Simulation summary

Formula & System & Theory & Remark & Vacuum level on the side the polarization points toward minus that on the opposite side [eV] \\
\hline
unsupported 8-cation-layer (011) slab cleaved from ferroelectric o-Hf$_{0.5}$Zr$_{0.5}$O$_2$ (Pca21) & polar axis c, Hf and Zr in alternate planes, with 1 × (O²⁻ added on the positive face and O²⁻ taken off on the negative face) per 37 Å² cell & r²SCAN on r²SCAN+rVV10 geometries & not checked against measurements; it may have no barrier to the lower form; only metastable & 1.46 \\